{"compound": "tetragonal yttrium dicarbide", "system": "neutral C vacancy, C-rich limit, 24-atom supercell", "method": "PET-MAD-S 1.6 (machine-learned potential)", "E_f [eV]": 0.75}
{"compound": "rock-salt lead selenide", "expt.": "a = 6.117 Å (NaCl type, 300 K), density = 8.27 g/cm³ (rock-salt)", "method": "DFT-PBEsol", "lattice parameter a [Å]": 6.098, "mass density [g/cm^3]": 8.384, "mean distance to the closest neighbouring atom [Å]": 3.049, "minimum distance between any two atoms [Å]": 3.049}